First-principles data

Compound	Space group	System	Method	Remark	Result	experimental value
CoNi2Sn4 intermetallic	C2/m	(110)-oriented surface, 11.3 Å thick layer	r2SCAN+rVV10	-	work function 4.59 eV	-
MgHg2STe2	Cm	Se(Te) center (next to 3 Hg and 1 Mg), site fraction 1/12	r2SCAN+SOC	doubtful: it includes the strain energy of another functional's geometry	substitution energy -0.27 eV	-
Au7Ag2In2 intermetallic	C2/m	(110)-oriented surface, 6.2 Å thick layer	HISS	-	calculated band gap 0.00 eV	-
trilayer nickelate La4Ni3O8	-	P(Ni) center (site 2 of 2), site fraction 1/6	r²SCAN	doubtful	substitution energy -0.23 eV	-
lanthanum palladium silver germanide (La2PdAgGe2)	P-6m2	neutral V(Pd) center, supercell of 24 atoms	HSE	-	density of states within about 0.4 eV of the Fermi level 0.395 states/eV per atom	-
rubidium silver telluride (RbAg3Te2)	P-3m1	neutral H(i) center, supercell of 36 atoms	HSE	-	largest shift of a host atom 0.237 Å	-
Ba3Au4 intermetallic	Immm	(010)-oriented surface, 11.7 Å thick layer	r²SCAN	-	mean distance to the nearest neighbour 3.047 Å; distance between the film's outermost nuclei 9.575 Å; shortest distance between two atoms 2.746 Å	-
ordered CdS0.4Se0.6 (11-20)	R3m	4.2 Å thick layer	rev-vdW-DF2	-	ionization energy 5.94 eV	-
Sr2InSn intermetallic	P21/m	(100)-oriented surface, 18.7 Å thick layer	r²SCAN	-	density of states within about 0.2 eV of the Fermi level 0.507 states/eV per atom	-
yttrium platinum telluride (Y5PtTe4)	I4/mmm	-	GGA-PBEsol	-	shear modulus (Hill average) 34.68 GPa; Young's modulus (Hill average) 89.31 GPa; elastic constant C11 108.0 GPa; elastic constant C12 68.44 GPa; elastic constant C13 39.32 GPa; elastic constant C33 121.0 GPa	-
Pt5AgSi	P4/mmm	-	LAK	-	density of states within about 0.4 eV of the Fermi level 0.672 states/eV per atom	-
Nb2Co7 intermetallic	-	(001)-cut slab, t ≈ 12 Å, outermost Co atoms replaced with Cu	GGA-PBEsol	-	net magnetic moment 0.40 μB/atom	-
omega-phase Ti (10-11)	-	6.8 Å thick layer	spline MEAM (force field)	-	surface energy 1.61 J/m2	Ti (P63/mmc): mean surface energy 1.7 J/m²
ordered HfS1.5Se0.5	Pm	isolated sheet, 2 monolayers	GAM	doubtful	electron affinity 4.88 eV	-
magnesium boride (MgB4)	Pnma	Br(B) center (5-fold site), site fraction 1/32	GGA-PBEsol	-	lattice constant a 5.650 Å; lattice constant b 4.407 Å; lattice constant c 7.534 Å; change in volume per atom 6.101 %	-
In2Al3P3As2	Cm	(010) surface, 8.1 Å film	HSE	-	mean distance to the nearest neighbour 2.403 Å; distance between the film's outermost nuclei 6.871 Å; shortest distance between two atoms 2.322 Å	-
K2LiInAs2	Cmce	-	HSE	-	formation energy -0.66 eV/atom	-
MoNi7 intermetallic	Amm2	-	HSE	-	calculated band gap 0.00 eV	-
Zr3C2S	P63/mmc	neutral V(Zr) center (3-fold site), supercell of 48 atoms	SOGGA	-	density of states within about 0.4 eV of the Fermi level 0.211 states/eV per atom	-
LaInF6	Fm-3m	Cl substituting for F, 1 in 24	GGA-PBEsol	-	substitution energy 2.20 eV	-
Ti3InAl2 intermetallic	P4/mmm	(110)-oriented surface, 4.0 Å thick layer	r²SCAN	-	surface energy 1.68 J/m2	-
tantalum nickel sulfide (Ta2NiS4)	P-3m1	isolated sheet, number of layers: 1	PBEsol+SOC	-	work function 5.68 eV	-
iridium bismuth selenide (IrBiSe)	P21/c	(001)-oriented surface, 9.5 Å thick layer	BEEF-vdW	doubtful: it includes the strain energy of another functional's geometry	surface energy 0.62 J/m2	-
Mg6AuGa intermetallic	-	(100)-cut slab, approximately 7 Å in thickness, {110}-oriented in the parent tetragonal frame, cadmium in place of the outermost magnesium	r²SCAN	-	work function 4.17 eV	-
CaAg6Ga4 intermetallic	P-6m2	Zn(Ga) center (10-fold site), 25% Zn substitution	r²SCAN	-	lattice constant a 7.357 Å; lattice constant c 4.338 Å; mean distance from the doped site to its 10 nearest neighbours 2.863 Å; change in volume per atom -0.828 %	-
Lu4Co2Sn5 intermetallic	C2/m	-	r²SCAN	-	formation energy -0.49 eV/atom	-
hafnium vanadium gallium nitride (HfVGaN)	P-3m1	neutral Vac(N) center (next to 6 V), supercell of 32 atoms	r²SCAN	-	density of states within about 0.4 eV of the Fermi level 0.484 states/eV per atom	-
La5Ni5Cu2 intermetallic	C2/m	Y(La) center (11-fold site), site fraction 1/15	HISS	-	density of states within about 0.4 eV of the Fermi level 0.488 states/eV per atom	-
Sr2Ag6In	P-3m1	-	OFR2	-	formation energy -0.22 eV/atom	-
AlBN2	C222	O substituting for N (next to 4 B), under +3% of biaxial strain in the (110) plane ({100} on the underlying cubic axes), 1 in 16	WC	doubtful	net spin moment of the cell 0.010 μB; largest spin moment on one atom 0.000 μB	-
SrPtZn intermetallic	P4/nmm	(100)-oriented surface, 4.3 Å thick layer	GAM	-	work function 2.68 eV	-
Hf2ZrIr9	P4/mmm	-	GGA-PBEsol	-	density of states within about 0.4 eV of the Fermi level 0.733 states/eV per atom	-